Computed values

We ran r²SCAN on Al7 Au1 Ba2 in No. 99 and found that its gold electric field gradient (V_zz) is -6.18 ×10²¹ V/m², its Au quadrupolar asymmetry parameter η_Q is 0.00, its size of the Au NMR quadrupolar coupling C_Q is 81.8 MHz and its frequency of the uppermost Au NQR line is 40.9 MHz. We ran r²SCAN on GaIrS in Pmn21 and found that its iridium electric field gradient (V_zz) is 31.1 ×10²¹ V/m² and its Ir quadrupolar asymmetry parameter η_Q is 0.59. We ran r²SCAN on Y2Cu2Au in C2/m and found that its gold electric field gradient (V_zz) is -18.3 ×10²¹ V/m², its Au quadrupolar asymmetry parameter η_Q is 0.89, its size of the Au NMR quadrupolar coupling C_Q is 242 MHz and its frequency of the uppermost Au NQR line is 136 MHz. When Ir1 Mg3 Ru2 Sn3 in No. 189 is calculated with r²SCAN, the iridium electric field gradient (V_zz) is 17.9 ×10²¹ V/m², the Ir quadrupolar asymmetry parameter η_Q is 0.00, the size of the Ir NMR quadrupolar coupling C_Q is 353 MHz and the frequency of the uppermost Ir NQR line is 176 MHz. When La4Ni2Au in Cc is calculated with r²SCAN, the gold electric field gradient (V_zz) is 24.4 ×10²¹ V/m², the Au quadrupolar asymmetry parameter η_Q is 0.60, the size of the Au NMR quadrupolar coupling C_Q is 322 MHz and the frequency of the uppermost Au NQR line is 171 MHz. When Ca1 Ir2 Ta1 Ti1 in No. 119 is calculated with r²SCAN, the iridium electric field gradient (V_zz) is -25.9 ×10²¹ V/m², the Ir quadrupolar asymmetry parameter η_Q is 0.22, the size of the Ir NMR quadrupolar coupling C_Q is 512 MHz and the frequency of the uppermost Ir NQR line is 258 MHz. We ran r²SCAN on Au2 Pd3 Y2 in No. 12 and found that its gold electric field gradient (V_zz) is -9.75 ×10²¹ V/m², its Au quadrupolar asymmetry parameter η_Q is 0.48, its size of the Au NMR quadrupolar coupling C_Q is 129 MHz and its frequency of the uppermost Au NQR line is 66.9 MHz. When Au2 Ba1 Ca1 Mg1 in No. 119 is calculated with r²SCAN, the gold electric field gradient (V_zz) is 25.8 ×10²¹ V/m², the Au quadrupolar asymmetry parameter η_Q is 0.62, the size of the Au NMR quadrupolar coupling C_Q is 341 MHz and the frequency of the uppermost Au NQR line is 181 MHz. We ran r²SCAN+rVV10 on Ba2Au in C2/m and found that its gold electric field gradient (V_zz) is -7.19 ×10²¹ V/m², its Au quadrupolar asymmetry parameter η_Q is 0.42, its size of the Au NMR quadrupolar coupling C_Q is 95.1 MHz and its frequency of the uppermost Au NQR line is 48.9 MHz. We ran r²SCAN on Au1 Si1 Ti1 in No. 62 and found that its gold electric field gradient (V_zz) is -8.90 ×10²¹ V/m² and its Au quadrupolar asymmetry parameter η_Q is 0.87. When Au2 Hf1 Pd6 in No. 136 is calculated with r²SCAN, the hafnium electric field gradient (V_zz) is 1.40 ×10²¹ V/m², the Hf quadrupolar asymmetry parameter η_Q is 0.02, the size of the Hf NMR quadrupolar coupling C_Q is 114 MHz, the frequency of the uppermost Hf NQR line is 24.5 MHz, the gold electric field gradient (V_zz) is -10.4 ×10²¹ V/m² and the Au quadrupolar asymmetry parameter η_Q is 0.01. We ran r²SCAN on Al1 Au2 Ca1 Zn1 in No. 119 and found that its gold electric field gradient (V_zz) is -14.1 ×10²¹ V/m² and its Au quadrupolar asymmetry parameter η_Q is 0.51.